DFT results

Task: estimate the r²SCAN result for an O atom (bonded to 3 In; 3.08 Å from the defect) at an O vacancy holding two H (charge +2; as one H on metal and a hydroxyl; the missing O was bonded to 3 In and 1 Zn; nearest metals Zn at 1.9 Å, In at 2.1 Å, In at 2.2 Å, Ga at 3.7 Å and In at 3.8 Å) in amorphous phase of In-Ga-Zn-O with 2:1:2 cation stoichiometry (remark: not checked against measurements; a learned potential made the glass; without the cell's charged background, about 0.2 eV higher per unit of positive charge; with the core hole its sign may differ).
Answer: O 1s XPS binding energy shift (initial-state approximation) referenced to the mean of all O sites in the defect-free film -0.46 eV and initial-state O 1s core-level binding energy shift relative to the same atom in the defect-free structure 0.13 eV